DD-r2SCAN gives a vanadium dopant on a zirconium site in monoclinic ZrO2 (net spin 0 μB at charge +1 and 1 μB at charge 0) (remark: the host also self-traps holes; such barriers missed their lab check, and real ones can be far lower) a classical hole trapping barrier from configuration-coordinate potential energy curves, defect charge 0 before capture of 0.31 eV and a hole capture barrier from Marcus theory (initial charge state 0) of 0.15 eV. HISS gives a chromium dopant on a titanium site in rutile (TiO2) (net spin 2 μB at charge 0 and 3 μB at charge -1) (remark: depends on the cell's size; the host also self-traps holes; such barriers missed their lab check, and real ones can be far lower) a classical hole trapping barrier from configuration-coordinate potential energy curves, defect charge -1 before capture of 0.00 eV and a hole capture barrier from Marcus theory (initial charge state -1) of 0.00 eV. DD-r2SCAN gives a copper dopant on a zinc site in ZnSe (net spin 1 μB at charge 0 and 0 μB at charge -1) (remark: from an extrapolated curve; such barriers missed their lab check, and real ones can be far lower) a classical hole trapping barrier from configuration-coordinate potential energy curves, defect charge -1 before capture of 0.69 eV. DD-r2SCAN predicts that Ti on In's site next to a vacancy of In in bixbyite In2O3 (Ia-3) (on the In site with 6 O neighbours at a mean 2.18 Å and the In site with 6 O neighbours at a mean 2.19 Å, net spin 1 μB at charge +1 and 0 μB at charge 0) (remark: one charge is never the lowest (negative U); such barriers missed their lab check, and real ones can be far lower) has an electron capture barrier Eb (classical, CCD, initial charge state q = +1) of 0.02 eV and an electron capture barrier from Marcus theory (initial charge state +1) of 0.02 eV.